DFT (PBE) run on SrCaTiRuO6 (Pmmm) (remark: doubtful: the cell and its end members may not have kept one structure) finished: mixing energy relative to Sr₂TiRuO₆ and Ca₂TiRuO₆ in the P4/mmm structure = 0.792 meV per atom